## AlInSb2 [P3m1], biaxially strained by -1% in the (0001) plane
PBEsol results
elastic strain energy: 2.104 meV/atom
mean in-plane normal stress in the tension-positive convention: -1.074 GPa